* non-crystalline In–Ga–Zn oxide with [In]:[Ga]:[Zn] = 3:1:2, O atom (bonded to 2 In, 1 Ga and 1 Zn at 1.84 to 2.41 Å), no defects, quench #4: DFT (r2SCAN) (remark: such values missed their lab check; a learned potential made the glass) nuclear quadrupole coupling constant C_Q of ¹⁷O 2.07 MHz, quadrupole asymmetry parameter η 0.59
* non-crystalline In–Ga–Zn oxide with [In]:[Ga]:[Zn] = 2:1:1, O atom (bonded to 2 In and 1 Ga; 3.42 Å from the defect) at an O vacancy holding one H (charge +1; as H on metal; the missing O was bonded to 3 In and 1 Zn; nearest metals Zn at 1.9 Å, In at 2.1 Å, In at 2.5 Å, In at 2.6 Å and Zn at 3.5 Å): HSE06 on r2SCAN geometries (remark: such values missed their lab check; a learned potential made the glass) nuclear quadrupole coupling constant C_Q of ¹⁷O 4.29 MHz